Crystal; Symmetry; System; Functional; Remark; Result
non-crystalline Zr2Al2O7; -; reaction Zr-O + H2 → Zr-H + H-O of one molecule with one Zr-O bond, at one 2.17 Å bond picked as typical, with the attacked Zr bonded to 7 O, and the leaving O to 1 Al and 2 Zr at angles of 97° and 107° to the bond; transition-state theory on r2SCAN+rVV10; "not checked against measurements; a learned potential made the glass; other bonds change too; the search is unsure in glasses with a metal; rough, as the saddle's unstable mode wasn't resolved; the attacked bond doesn't fully break; no tunnelling or back reaction"; "intrinsic rate constant at 400 °C with the molecule in place at the bond (log10 of the value in s⁻¹) -0.5; log10 of the rate in s⁻¹, normalized per bond, at the equilibrium gas loading for 1 bar and 400 °C -11.8; intrinsic rate constant at 900 °C with the molecule in place at the bond (log10 of the value in s⁻¹) 4.9; log10 of the rate in s⁻¹, normalized per bond, at the equilibrium gas loading for 1 bar and 900 °C -4.2"
zinc blende gallium arsenide; F-43m, no. 216; substitutional Cr impurity at the Ga site (Cr_Ga), charge 0, spin 3/2, about C3v symmetry, nucleus: As with 4 Ga at 2.45 Å, 6.14 Å from the atom with the most spin, mean of 3 alike; PBEsol on HSE06 geometries; "the isotropic part lacks core polarization; in a test radical the isotropic part was over 25% off the all-electron value"; "⁷⁵As isotropic hyperfine coupling constant a_iso 12.7 MHz; axial component T of the As-75 hyperfine tensor (A∥ = a_iso + 2T) 0.39 MHz"